First-principles data

Within fully quasi-harmonic phonons in HSE06 (with r²SCAN's k-mesh correction), Mg₄P₆ON₁₂ (space group I4̄3m) is found to have a directionally averaged coefficient of linear thermal expansion at room temperature from HSE06 within the full quasiharmonic approximation of 3.3 10⁻⁶/K.
AgZn₂Al (space group Pmm2) was studied in r²SCAN, from the Fermi surface, where its average Drude plasma frequency equals 7.00 eV.